Simulation summary

DFT-HSE06 predicts that Ga4Al6P2Sb3As5 in No. 5 has an alloy formation enthalpy from the Imm2 parent compounds Ga2Al3PAs4 and Ga2Al3PSb4 of 17.99 meV/atom.